Task: estimate the SCAN result for a neutral C monovacancy (site 2 of 3) in Ge₄Si₅C₃ (#156) (supercell of 36 atoms).
Answer: density of states within about 0.4 eV of the Fermi level 0.228 states/eV per atom

Q: What does r²SCAN+D4 give for BaMg₆Ag₂Au₂ (#38)?
A: The density of states within about 0.4 eV of the Fermi level is 0.486 states/eV per atom.

Q: What does r2SCAN give for Zn substituting for Li (next to 4 Li and 4 Ni) in Li2NiIn (F-43m) (1 in 16)?
A: The density of states within about 0.4 eV of the Fermi level is 0.438 states/eV per atom.

Q: What does HSE06 give for Ti₃Ta₂Al₂C₃ (#160)?
A: The density of states within about 0.4 eV of the Fermi level is 0.257 states/eV per atom.